Simulation summary

At the r²SCAN on HSE06 geometries level, a Cr(Ti) center in anatase titania (charge 0, spin 1, about C2v symmetry, nucleus: Ti with 6 O at 1.94 to 1.98 Å, 3.75 Å from the atom with the most spin, mean of 2 alike) (remark: hardly checked against measurements for such a metal; in a test radical the isotropic part was over 25% off the all-electron value) shows an isotropic ⁴⁷Ti hyperfine coupling a of 0.86 MHz and an axial ⁴⁷Ti hyperfine coupling b (A∥ = a + 2b) of -0.10 MHz.
At the PBEsol on HSE06 geometries level, S on O's site next to Ti on Hf's site in monoclinic HfO2 (P21/c) (charge -2, spin 1, on the O site with 3 Hf at a mean 2.08 Å, about C1 symmetry, nucleus: Ti with 6 O at 2.16 to 2.31 Å and 1 S at 2.33 Å, part of the defect and with the most spin) (remark: transition-metal guests' couplings missed their lab check; much of the isotropic part may be the PAW potential's error; the orbital term is left out, and may be large) shows an isotropic ⁴⁷Ti hyperfine coupling a of 25.1 MHz.
According to DFT-HSE06, the Al(Zr)–Ti(Hf) complex in ordered Hf0.5Zr0.5O2 (Pc) (polar orthorhombic phase, Hf and Zr in alternate (001) planes, charge 0, spin 1/2, about C1 symmetry, nucleus: Ti with 7 O at 1.89 to 2.60 Å, part of the defect, 3.21 Å from the atom with the most spin) (remark: transition-metal guests' couplings missed their lab check; a lower, rearranged state exists) has an isotropic ⁴⁷Ti hyperfine coupling a of 0.26 MHz and an axial ⁴⁷Ti hyperfine coupling b (A∥ = a + 2b) of -0.15 MHz.
According to r²SCAN on HSE06 geometries, the Ti(Mg)–V(Mg) complex in cubic magnesia (MgO) (Fm-3m) (charge -1, spin 1/2, about Cs symmetry, nucleus: Ti with 6 O at 1.95 to 2.17 Å, part of the defect and with the most spin) (remark: transition-metal guests' couplings missed their lab check; much of the isotropic part may be the PAW potential's error; the orbital term is left out, and may be large; in a test radical the isotropic part was over 25% off the all-electron value) has an isotropic ⁴⁷Ti hyperfine coupling a of 27.8 MHz.
At the PBEsol on HSE06 geometries level, the Na(Sr)–Na(Sr) complex in antiferrodistortive STO (charge -1, spin 1/2, about C1 symmetry, nucleus: Ti with 6 O at 1.84 to 2.09 Å, 2.07 Å from the atom with the most spin, mean of 2 alike) (remark: this charge is never the stable one; some of the distortion may be the host's own) shows an isotropic ⁴⁷Ti hyperfine coupling a of 1.95 MHz, an axial ⁴⁷Ti hyperfine coupling b (A∥ = a + 2b) of -0.09 MHz, a quadrupole coupling eQVzz/h of ⁴⁷Ti of -7.55 MHz and a net spin on the atom (in its Voronoi cell) of -0.019 electrons.
According to r²SCAN on HSE06 geometries, the Al(Si)–Ti(Hf) complex in zircon-type hafnium orthosilicate (charge +1, spin 1, about C1 symmetry, nucleus: Ti with 8 O at 1.94 to 2.35 Å, part of the defect, 4.49 Å from the atom with the most spin) (remark: transition-metal guests' couplings missed their lab check; much of the isotropic part may be the PAW potential's error; the orbital term is left out, and may be large; in a test radical the isotropic part was over 25% off the all-electron value) has an isotropic ⁴⁷Ti hyperfine coupling a of 2.78 MHz.
At the DFT-HSE06 level, the Li(Al)–Ti(Al) complex in wurtzite aluminum nitride (charge -2, spin 1/2, about Cs symmetry, nucleus: Ti with 4 N at 1.86 to 2.16 Å, part of the defect and with the most spin) (remark: transition-metal guests' couplings missed their lab check; much of the isotropic part may be the PAW potential's error; the orbital term is left out, and may be large) shows an isotropic ⁴⁷Ti hyperfine coupling a of 42.6 MHz.